First-principles data

Task: estimate the ωB97X-D3(BJ) result for the gas-phase protolysis Pt(MeCp)(CH3)3 + H2O2 → Pt(MeCp)(CH3)2(OOH) + CH4.
Answer: Pt-C distance (reacting bond in the first reactant) 2.05 Å, Pt-C Mayer bond order (reacting bond in the first reactant) 0.95, Hirshfeld charge on the Pt in the first reactant 0.49 e, H-O distance (reacting bond in the second reactant) 0.97 Å and H-O Mayer bond order (reacting bond in the second reactant) 0.98